Computed values

[DFT-HSE06] monoclinic Sc3AsTe2 in C2/c: DOS within ~0.4 eV of EF = 0.436 states/eV per atom
[SevenNet-l3i5 (machine-learned potential)] tetragonal SrNi2Si2N in I4/mmm, neutral vacant N site, 30-atom cell, from the pure elements: formation energy = 1.5 eV
[DFT-PBEsol] triclinic hafnium molybdenum carbide Hf3MoC4 in P-1, B replacing C (next to 5 Hf and 1 Mo), 1 in 16: ΔE_sub = 0.7 eV
[PBE0] rhombohedral iron aluminum fluoride FeAlF6 in R-3: calculated width of the largest electronic gap close to EF = 6.380 eV, calculated energy gap between occupied and unoccupied states = 6.380 eV, maximum atom-resolved spin moment = 4.310 Bohr magnetons